| Formula | System | Method | Remark | Result |
|---|---|---|---|---|
| formation of [Rh(C3H4N2)(H2O)5]³⁺ from [Rh(H2O)6]³⁺ and C3H4N2 in water with loss of H2O | ligand, in any protonation state: imidazole | ωB97M-V/C-PCM//B3LYP-D4 with no outer waters | the same calculation in ωB97M-V/SMD missed its lab check | log10 of the association constant at 25 °C 16.6 |
| substitution of C7H5O2⁻ for H2O in aqueous [Fe(H2O)6]³⁺ to form [Fe(C7H5O2)(H2O)5]²⁺ | ligand, in any protonation state: benzoate | ωB97M-V/SMD//B3LYP-D4 with no outer waters | this method missed its lab check; the method's mean absolute error on like measurements is 9.3 log units | log10 of the association constant at 25 °C 14.4; standard reaction Gibbs energy at 25 °C -82.0 kJ mol⁻¹ |